According to r2SCAN, an excess carbon atom in a-Mo2C (one cell, lowest-energy site, Mo neighbor distances 2.06, 2.09, 2.11, 2.13, 2.13, 2.23 Å) (remark: a learned potential made the glass) has a carbon vibrational wavenumber in the fixed host (lowest of three modes) of 592 cm-1, a C local vibrational mode (LVM) frequency (middle of three, fixed host) of 639 cm-1 and a vibrational frequency ν_max of C (highest of 3 modes, fixed host) of 703 cm-1.
According to rev-vdW-DF2, the transition state for diffusion of C into the N-terminated ε-TaN(10-11) surface (C coverage 1.2 atoms/nm², between the most stable subsurface sites at depths of up to 2.15 Å and 2.15–4.3 Å) (remark: rough, as the saddle is mainly a motion of other atoms; the saddle leads to a state with a displaced host atom) has a ν_⊥(C) (lower of two modes perpendicular to the path, fixed host) of 773 cm-1 and a higher frequency of the two C modes orthogonal to the reaction coordinate in a rigid host of 820 cm-1.
At the rev-vdW-DF2 level, the transition-state structure for C diffusing into the Ti(0001) slab (C coverage 1.9 atoms/nm², between the most stable subsurface sites at depths of up to 2.15 Å and 2.15–4.3 Å) (remark: magnetic, but relaxed without spin; a whole plane shifted sideways, so it may depend on the slab's size) shows a ν_⊥(C) (lower of two modes perpendicular to the path, fixed host) of 526 cm-1 and a higher frequency of the two C modes orthogonal to the reaction coordinate in a rigid host of 646 cm-1.
At the rev-vdW-DF2 level, the transition state for diffusion of C into the Al-terminated γ-TiAl(110) surface (indices of the four-atom cell, 1.5 C atoms/nm², between its most stable site on the surface and that up to 2.15 Å deep) shows a ν_⊥(C) (lower of two modes perpendicular to the path, fixed host) of 444 cm-1 and a higher frequency of the two C modes orthogonal to the reaction coordinate in a rigid host of 653 cm-1.